beta-silicon carbide, silicon-site cobalt (CoSi), 3C polytype, charge -2, spin 3/2, about Td symmetry / DD-PBE0 on HSE06 geometries / spin population summed over all C atoms: 0.44 electrons / spin population summed over all Co atoms: 2.29 electrons / spin population summed over all Si atoms: 0.27 electrons